Computed values

When a neutral Sc vacancy (site 5 of 5) in Sc12GaAl3 (P4/mmm) (32-atom cell) is calculated with HSE06 hybrid DFT, the electronic DOS in a window of about ±0.4 eV centered on the Fermi energy is 1.028 states/eV per atom.
We ran HSE06 hybrid DFT on B substituting for C (next to 3 Mo and 3 Zr) in Zr2Mo2C3 (P-1) (1 in 15) and found that its electronic DOS in a window of about ±0.4 eV centered on the Fermi energy is 0.365 states/eV per atom.
When neutral Zr on the Au site in ZrAuIn (#194) (36-atom supercell) is calculated with mBEEF, the electronic DOS in a window of about ±0.4 eV centered on the Fermi energy is 0.503 states/eV per atom.
We ran AM05 on Au2Ag (I4/mmm) and found that its electronic DOS in a window of about ±0.4 eV centered on the Fermi energy is 0.276 states/eV per atom.
When In8Sn3 (#12) is calculated with r2SCAN+D3(BJ)-ATM, the electronic DOS in a window of about ±0.4 eV centered on the Fermi energy is 0.436 states/eV per atom.
When a Cd dopant on a Mg site (12-fold site) in Mg2Ge (#129) (site fraction 1/16) is calculated with HSE06 hybrid DFT, the electronic DOS in a window of about ±0.4 eV centered on the Fermi energy is 0.198 states/eV per atom.
When C substituting for N (next to 2 Hf, 2 Ti and 2 Zr) in HfZr2TiN2 (Amm2) (1 in 8) is calculated with DFT (PBEsol), the electronic DOS in a window of about ±0.4 eV centered on the Fermi energy is 0.532 states/eV per atom.
When Nb substituting for Ta in TaSiC2 (P-4m2) (1 in 8) is calculated with MVS, the electronic DOS in a window of about ±0.4 eV centered on the Fermi energy is 0.248 states/eV per atom.
When Rh substituting for Ir in Sr3CoIrO6 (R-3c) (1 in 4) is calculated with r2SCAN meta-GGA, the electronic DOS in a window of about ±0.4 eV centered on the Fermi energy is 0.383 states/eV per atom, the spin polarization near the Fermi level is -82.95 %, the M_tot per cell is 16 μB and the maximum spin magnetic moment on a single atom is 2.778 μB.
We ran r2SCAN meta-GGA on Zr3CoRh2Cu3Si6 (#22) and found that its electronic DOS in a window of about ±0.4 eV centered on the Fermi energy is 0.521 states/eV per atom and its ΔE_mix vs. I-4m2 ZrRhCuSi2 and I-4m2 ZrCoCuSi2 is 3.028 meV atom⁻¹.
When a neutral Sn vacancy in YAlSn2 (#123) (32-atom supercell) is calculated with r2SCAN meta-GGA, the electronic DOS in a window of about ±0.4 eV centered on the Fermi energy is 0.445 states/eV per atom.
When quadruple perovskite LuFe4Cu3O12 is calculated with r2SCAN meta-GGA (remark: doubtful), the electronic DOS in a window of about ±0.4 eV centered on the Fermi energy is 0.220 states/eV per atom, the spin polarization near the Fermi level is 23.54 % and the maximum spin magnetic moment on a single atom is 3.455 μB.
When a Sn dopant on an In site in PdCu4In (#216) (site fraction 1/4) is calculated with vdW-DF3-opt2, the electronic DOS in a window of about ±0.4 eV centered on the Fermi energy is 0.365 states/eV per atom.
When TiMoAl4 (I-4m2) is calculated with OFR2, the electronic DOS in a window of about ±0.4 eV centered on the Fermi energy is 0.625 states/eV per atom.
When a Zn dopant on a Pt site in PtAg3 (#221) (site fraction 1/8) is calculated with optB88-vdW, the electronic DOS in a window of about ±0.4 eV centered on the Fermi energy is 0.274 states/eV per atom.
We ran PBEsol+SOC on a Bi dopant on a Sn site in VSnS2Se2 (#164) (site fraction 1/4) and found that its electronic DOS in a window of about ±0.4 eV centered on the Fermi energy is 0.473 states/eV per atom, its M_tot per cell is 3.925 μB, its maximum spin magnetic moment on a single atom is 1.138 μB and its largest magnitude of the atomic orbital moment μL is 0.009 μB.